DFT results

## Mn2CoH5 (space group I4mm)
a study of an altermagnet's splitting in HSE06 (with r2SCAN's k-mesh correction) results
mean altermagnetic splitting in HSE06: 0.065 eV

## AlRuO4 (space group I41md)
a study of an altermagnet's splitting in HSE06 (with r2SCAN's k-mesh correction) results
remark: from a coarse k-mesh
mean altermagnetic splitting in HSE06: 0.151 eV

## AgMnF4 (space group P2_1/c)
a test of r2SCAN+rVV10's magnetic order (no splitting calculated) results
mean altermagnetic splitting in HSE06: 0.000 eV

## copper metagermanate (space group P2_1/c)
a test of r2SCAN's magnetic order (no splitting calculated) results
mean altermagnetic splitting in HSE06: 0.000 eV

## lithium nickel dioxide (space group C2/c)
a test of r2SCAN+U's magnetic order (no splitting calculated) results
mean altermagnetic splitting in HSE06: 0.000 eV

## CuNiO(SO4) (space group C2/c)
a study of an altermagnet's splitting in HSE06 (with r2SCAN's k-mesh correction) results
remark: from a coarse k-mesh
mean altermagnetic splitting in HSE06: 0.113 eV

## LiMn2CuAs2 (space group P4_222)
a study of an altermagnet's splitting in HSE06 (with r2SCAN's k-mesh correction) results
remark: from a coarse k-mesh
mean altermagnetic splitting in HSE06: 0.075 eV

## CoFeO(PO4) (space group C2/c)
a study of an altermagnet's splitting in HSE06 (with r2SCAN's k-mesh correction) results
remark: from a coarse k-mesh
mean altermagnetic splitting in HSE06: 0.097 eV